Calculated properties

At the r²SCAN level, the 14 O atoms (those within 4 Å of the defect) at an O vacancy holding one H (charge +1; as H on metal; the missing O was bonded to 2 In and 1 Ga; nearest metals Ga at 1.9 Å, In at 2.7 Å, Ga at 3.0 Å, Ga at 3.2 Å and In at 3.2 Å) in amorphous In-Ga oxide (In:Ga = 1:2) (remark: not checked against measurements; a learned potential made the glass; without the cell's charged background, about 0.2 eV higher per unit of positive charge) shows a mean initial-state ΔE_B(O 1s) relative to the same atoms with no defect of -0.07 eV.
At the r²SCAN level, the 11 O atoms (those within 4 Å of the defect) at interstitial H (charge -1; as H on metal; nearest metals Zn at 1.7 Å, Ga at 2.0 Å, In at 2.2 Å, In at 2.3 Å and Zn at 2.9 Å) in amorphous In-Ga-Zn oxide (In:Ga:Zn = 2:3:1) (remark: not checked against measurements; a learned potential made the glass; usually not the lowest form at this charge; without the cell's charged background, about 0.2 eV higher per unit of positive charge) shows a mean initial-state ΔE_B(O 1s) relative to the same atoms with no defect of -0.07 eV.